{"formula": "zincblende SiC", "case": "interstitial N, 3C polytype, charge +2, spin 1/2, about C2v symmetry, nucleus: Si with 4 C at 1.86 to 1.89 Å, 5.3 Å from the atom with the most spin, mean of 4 alike", "xc": "r2SCAN on HSE06 geometries", "Voronoi spin population of the atom [electrons]": 0.006}